Calculated properties

Compound, Space group, Case, Functional, Remark, γ_surf [J/m²]
La1 Mg1 Pd2, "R3̄m, #166", "(101̄0) surface plane, film thickness 7.8 Å", DFT-HSE06, doubtful: it includes the strain energy of another functional's geometry, 1.06
Au1 Cl2 K1, "P6₃/mmc, #194", "(112̄0) surface plane, film thickness 5.0 Å", PET-OMAD-S (machine-learned potential), -, 0.07